Calculated properties

| Crystal | Case | Method | Remark | Result |
|---|---|---|---|---|
| H/Si(100)-(2×1) with one H at each end of every dimer | reaction Si-H* + B(OiPr)3 → Si-B(OiPr)2* + iPrOH (ligand exchange on a hydrogen-ended surface), 1.18 nm² cell | r2SCAN+rVV10 | - | change in outward dipole moment per cell from the initial surface to the transition state 0.90 e Å; q_Hirshfeld(reacting Si) at the TS -0.08 e; q_Hirshfeld(reacting H) at the TS 0.12 e; q_Hirshfeld(reacting B) at the TS 0.26 e; q_Hirshfeld(reacting O) at the TS -0.06 e; change in slab dipole per cell along the outward normal from before to after the step, once any volatile product has left 0.36 e Å |
| a-SiO2 with F at an areal density of 4.1 × 10¹⁴ cm⁻² | etch step (*O)2SiF2 + CHF3(g) → (*O)SiF3 + *OCHF2 (CHF3 breaking the Si-O back bond; once the site has reacted with 1 HF), at the Si that starts bonded to F at 1.56, F at 1.57, O at 1.60 and O at 1.60 Å, whose 1.60 Å bond breaks, 1.45 nm² cell | r2SCAN+rVV10 | one patch of a glass that a learned potential made; one site of one small amorphous model; the surface is metastable, as it has a lower form | change in outward dipole moment per cell from the initial surface to the transition state 0.95 e Å; change Δp in the outward component of the cell's electric dipole moment from the starting surface to the final state with products adsorbed 0.06 e Å |